First-principles data

When LuGa3O6 in Cm, #8 is calculated with DFT-PBE, the mean bond length between the Lu site and its 4 nearest neighbours is 2.197 Å.
When Ti2Ta3C3Sn2 in P3m1 is calculated with DFT-PBEsol, the average DOS within approximately ±0.2 eV of the Fermi level is 0.778 states/eV per atom, the spin polarization ratio near the Fermi energy is 27.59 % and the largest atomic spin magnetic moment is 0.534 μ_B.